First-principles data

cubic V3Cr5 (Im-3m, no. 229); vdW-DF2; DOS within ~0.4 eV of EF: 0.775 states/eV per atom
CsCl-type PdAl, Pt incorporated on the Al sublattice (PtAl), doped with 3.7% platinum; r2SCAN meta-GGA; DOS within ~0.4 eV of EF: 0.312 states/eV per atom
rock-salt GaTe (Fm-3m); HISS (remark: doubtful); DOS within ~0.4 eV of EF: 0.423 states/eV per atom
2H-tantalum(IV) selenide, Sn incorporated on the Se sublattice (SnSe), 1 in every 16 substituted; r2SCAN+D3(BJ) (remark: doubtful: the cells may differ in a second way, such as a distortion that only some of them made, so their differences needn't come from the stated change); DOS within ~0.4 eV of EF: 0.534 states/eV per atom
orthorhombic BaSrNi2Zn2Ge4 (C222, no. 21); DFT-LDA; DOS within ~0.4 eV of EF: 0.484 states/eV per atom; E_mix (ref. SrNiZnGe2 and BaNiZnGe2, both I-4m2): 5.734 meV atom⁻¹
monoclinic TaPt2S5Te (Cm, no. 8); rev-vdW-DF2; DOS within ~0.4 eV of EF: 0.287 states/eV per atom
tetragonal Sc2PdAu (P4/mmm, no. 123), Lu incorporated on the Sc sublattice (LuSc), 1 in every 16 substituted; DFT (PBEsol); DOS within ~0.4 eV of EF: 0.772 states/eV per atom
monoclinic Zr2HfPdSi4 (Pm, no. 6); LAK; DOS within ~0.4 eV of EF: 0.461 states/eV per atom
hexagonal BaAuCu (P-6m2, no. 187); DFT (PBEsol) (remark: doubtful); DOS within ~0.4 eV of EF: 0.409 states/eV per atom
rhombohedral Ti2GaC (R-3m, no. 166); DFT-LDA; DOS within ~0.4 eV of EF: 0.417 states/eV per atom
tetragonal Zr2Si2TeSe (P4mm, no. 99); optB88-vdW (remark: doubtful); DOS within ~0.4 eV of EF: 0.210 states/eV per atom
tetragonal TiNbWAl5 (P4/mmm, no. 123), Re incorporated on the W sublattice (ReW), 1 in every 4 substituted; r2SCAN meta-GGA; DOS within ~0.4 eV of EF: 0.554 states/eV per atom
tetragonal Sr5Si2As (I4/mcm, no. 140), neutral As self-interstitial (As(i)), 32-atom simulation cell; DFT (PBEsol) (remark: doubtful: it relaxed to a cell whose proportions differ from the given one's by over 8%); DOS within ~0.4 eV of EF: 0.367 states/eV per atom
Sc4O (Pm-3m), neutral O interstitial, 35-atom cell; TM; DOS within ~0.4 eV of EF: 1.313 states/eV per atom
hexagonal Cs2Mo3As3 (P-6m2, no. 187); BEEF-vdW; DOS within ~0.4 eV of EF: 0.564 states/eV per atom
monoclinic NbPtS4 (P2/m, no. 10); DFT-LDA; DOS within ~0.4 eV of EF: 0.521 states/eV per atom
hexagonal Au5Ag (P-6m2, no. 187), Ga incorporated on the Au sublattice (GaAu) (site 3 of 3), doped with 20% gallium; LDA+SOC; DOS within ~0.4 eV of EF: 0.301 states/eV per atom
Pd5Au2Cu (I4/mmm); HISS; DOS within ~0.4 eV of EF: 0.487 states/eV per atom
tetragonal MgGa2Al2 (I4/mmm, no. 139); v2-sregTM (remark: doubtful); DOS within ~0.4 eV of EF: 0.281 states/eV per atom
rhombohedral Be17Hf2 (R-3m, no. 166); HSE06 hybrid DFT; DOS within ~0.4 eV of EF: 0.133 states/eV per atom
orthorhombic CoNiAg14 (Cmmm, no. 65); DFT (PBEsol); DOS within ~0.4 eV of EF: 0.551 states/eV per atom; spin polarisation in the vicinity of the Fermi level: -27.33 %; Hill-averaged shear modulus GH: 38.09 GPa; VRH-averaged elastic modulus E: 103.8 GPa; largest local magnetic moment (spin contribution): 1.697 Bohr magnetons; E_mix (ref. NiAg7 and CoAg7, both I4/mmm): 0.273 meV atom⁻¹
cubic Nb3Ir (Pm-3n, no. 223), Ga incorporated on the Ir sublattice (GaIr), doped with 6.25% gallium; MS-B86bl; DOS within ~0.4 eV of EF: 0.713 states/eV per atom
monoclinic Zr2Ta4C5Si (Pm, no. 6), neutral missing C atom (VC) (site 4 of 5), 24-atom simulation cell; DFT (PBEsol); DOS within ~0.4 eV of EF: 0.349 states/eV per atom
tetragonal Zr2MoSi2 (P4/mbm, no. 127); WC; DOS within ~0.4 eV of EF: 0.418 states/eV per atom
monoclinic Zr4Mo4CN7 (Pm, no. 6), neutral missing N atom (VN) (site 1 of 7), 32-atom simulation cell; r2SCAN+SOC; DOS within ~0.4 eV of EF: 0.393 states/eV per atom
hexagonal LaGa3 (P63/mmc, no. 194), neutral missing Ga atom (VGa), 24-atom simulation cell; HSE06 hybrid DFT; DOS within ~0.4 eV of EF: 0.322 states/eV per atom
Fe4RuSi7 (Amm2), far pair; WC; DOS within ~0.4 eV of EF: 0.616 states/eV per atom
Ti4Ni2P3 (Amm2), V substituting for Ti (site 1 of 3), 1 in 16; r2SCAN+SOC; DOS within ~0.4 eV of EF: 0.556 states/eV per atom
L12 Pt3In (Pm-3m, no. 221); optB86b-vdW; DOS within ~0.4 eV of EF: 0.711 states/eV per atom
orthorhombic Sr2Pt4AlSi3 (C222, no. 21); DFT (PBEsol); DOS within ~0.4 eV of EF: 0.543 states/eV per atom
hexagonal Ti5Sn3 (P63/mcm, no. 193), As incorporated on the Sn sublattice (AsSn), 1 in every 12 substituted; HSE06 hybrid DFT; DOS within ~0.4 eV of EF: 0.535 states/eV per atom
cubic Hf6Zr2N (Fm-3m, no. 225), Mo incorporated on the Hf sublattice (MoHf), 1 in every 24 substituted; r2SCAN meta-GGA; DOS within ~0.4 eV of EF: 1.011 states/eV per atom